Computed values

Compound & Symmetry & System & Method & Remark & Result \\
\hline
Sc$_3$C & R-3m & - & GGA-PBEsol & - & C$_{13}$ 26.28 GPa; C$_{33}$ 134.9 GPa; C$_{44}$ 9.99 GPa; Poisson's ratio from the Hill-averaged bulk and shear moduli 0.343 \\
Ti$_7$Fe$_4$Co$_2$ & C2/m & - & vdW-DF2 & - & DOS within ~0.4 eV of E$_F$ 1.298 states/eV per atom; spin polarisation near the Fermi level -9.83 %; largest single-site spin moment (m$_{max}$) 0.795 μ_B \\
BaMgAgGa & R3m & neutral antisite Mg on the Ag sublattice, supercell of 32 atoms & HSE06 hybrid DFT & - & DOS within ~0.4 eV of E$_F$ 0.528 states/eV per atom \\
GeSi$_3$C & R3m & Ga substitutional on Si (site 3 of 6), sublattice concentration 1/18 & r2SCAN meta-GGA & doubtful & average distance from the dopant site to its 4 nearest neighbors 2.311 Å \\
YCoSi & P4/nmm & Hf substitutional on Y, sublattice concentration 1/8 & SG4 & - & substitution energy 0.19 eV \\
RbSnCl$_3$ & R-3 & neutral Rb vacancy, supercell of 30 atoms & GGA-PBEsol & doubtful & total spin magnetic moment of the cell 0.005 μ_B; largest single-site spin moment (m$_{max}$) 0.120 μ_B \\
Zr$_2$Ir$_2$NiCuAl$_2$ & P-4m2 & - & GGA-PBEsol & - & bulk modulus B 187 GPa \\
ordered TiAgCuAl$_{0.25}$Ga$_{0.75}$ & P-43m & - & DFT-LDA & doubtful: it includes the strain energy of another functional's geometry & ΔE$_f$ -0.13 eV/atom \\
ordered Rb$_{0.5}$K$_{0.5}$MgSb & P4mm & - & r2SCAN meta-GGA & - & G$_{VRH}$ 14.60 GPa; isotropic Young's modulus in the Voigt–Reuss–Hill (VRH) scheme 36.27 GPa; C$_{11}$ 56.54 GPa; C$_{12}$ 7.63 GPa; C$_{13}$ 13.57 GPa; C$_{33}$ 32.75 GPa \\
Zr$_2$NbAu & P4/mmm & - & GGA-PBEsol & - & bulk modulus B 140 GPa \\
IrCo3Ni2 & P3m1 & - & HISS & - & calculated E$_g$ 0.00 eV \\
V$_2$AlN & P6$_3$/mmc & neutral Al vacancy, supercell of 32 atoms & r2SCAN+D3(BJ)-ATM & - & DOS within ~0.4 eV of E$_F$ 0.652 states/eV per atom \\
WSi$_3$C$_4$ & Cm & - & r2SCAN meta-GGA & - & ΔE$_f$ 0.10 eV/atom \\
Y4Ir7Ge6 & Im-3m & - & DFT-LDA & doubtful: it includes the strain energy of another functional's geometry & ΔE$_f$ -0.90 eV/atom \\
MnP-type MoAs & Pnma & - & r2SCAN meta-GGA & - & DOS within ~0.4 eV of E$_F$ 0.604 states/eV per atom; G$_{VRH}$ 87.28 GPa; isotropic Young's modulus in the Voigt–Reuss–Hill (VRH) scheme 225.2 GPa; Poisson's ratio from the Hill-averaged bulk and shear moduli 0.290; polycrystalline longitudinal sound velocity 5.818 km/s; transverse wave speed c$_T$ in a polycrystalline solid 3.163 km/s \\
Cs$_2$TaBr$_6$ & P-3m1 & (0001) surface plane, film thickness 6.3 Å & DFT-LDA & - & calculated E$_g$ 0.00 eV \\
ordered Cd$_{0.2}$Zn$_{0.8}$S$_{0.4}$Se$_{0.6}$ & R3m & (11-20) surface plane, film thickness 7.9 Å & r2SCAN meta-GGA & - & surface energy per unit area 0.42 J m-2 \\
SrScCuTe$_3$ & P2$_1$/m & (010) surface plane, film thickness 10.5 Å & r2SCAN+rVV10 & - & ionization potential 4.74 eV \\
VMoIr$_6$ & P-6m2 & neutral Ir vacancy (site 1 of 2), 24-atom cell, chemical potentials of the pure elements & PET-MAD-S 1.6 (machine-learned potential) & - & energy of formation 2.87 eV \\
TiSn3S7Se & R3m & neutral S interstitial, 24-atom cell & r2SCAN meta-GGA & - & largest host-atom relaxation distance 1.047 Å \\
CrPt$_6$In & P4/mmm & neutral antisite Cr on the Pt sublattice (next to 4 Cr and 8 Pt), supercell of 32 atoms & r2SCAN meta-GGA & - & DOS within ~0.4 eV of E$_F$ 0.812 states/eV per atom; spin polarisation near the Fermi level 48.87 %; total spin magnetic moment of the cell 14.61 μ_B; largest single-site spin moment (m$_{max}$) 3.056 μ_B \\
Mg$_3$Pt$_{12}$Ge & P4/mmm & neutral antisite Mg on the Pt sublattice (site 3 of 5), 32-atom cell, chemical potentials of the pure elements & r2SCAN+D3(BJ)-ATM & - & energy of formation -0.72 eV \\
SrCaNF & R3m & Cl substitutional on F, sublattice concentration 1/13 & r2SCAN meta-GGA & - & lattice constant a 3.657 Å; c 18.05 Å; average distance from the dopant site to its 6 nearest neighbors 2.831 Å; change in cell volume per atom 2.129 % \\
NbAu$_2$ & P6/mmm & Mn substitutional on Nb, sublattice concentration 1/9 & MACE-MPA-0 (machine-learned potential) & - & substitution energy 0.98 eV \\
LaPtBi & P6$_3$mc & - & HSE06 hybrid DFT & - & calculated E$_g$ 0.00 eV \\
ordered Hf$_{0.5}$Zr$_{0.25}$Ti$_{0.25}$Se$_2$ & P2/m & nanosheet, number of layers: 1 & HISS+SOC & - & calculated direct gap E$_g$,dir 1.012 eV \\
RhAl$_3$ & P4$_2$/mnm & - & r2SCAN+rVV10 & - & DOS within ~0.4 eV of E$_F$ 0.200 states/eV per atom \\
MnCuGa & - & film, in (11-20) orientation,, ca. 8 Å thick & r2SCAN meta-GGA & - & WF 4.66 eV \\
ScV$_4$Al$_8$ & I4/mmm & Ga substitutional on Al (10-fold site), sublattice concentration 1/16 & r2SCAN meta-GGA & - & substitution energy -0.06 eV \\
ordered Rb$_{0.5}$Na$_{0.5}$PbAs & P3m1 & - & GGA-PBEsol & - & G$_{VRH}$ 12.92 GPa; isotropic Young's modulus in the Voigt–Reuss–Hill (VRH) scheme 32.76 GPa; C$_{11}$ 48.69 GPa; C$_{12}$ 15.85 GPa; C$_{13}$ 16.45 GPa \\
BaZrWN$_4$ & P2$_1$/m & neutral N vacancy (site 2 of 3), 28-atom cell, chemical potentials of the pure elements & GGA-PBEsol & - & energy of formation 3.36 eV \\
Lu$_2$TlF$_7$ & Cmmm & (100) surface plane, film thickness 13.7 Å & r2SCAN meta-GGA & - & EA 2.32 eV \\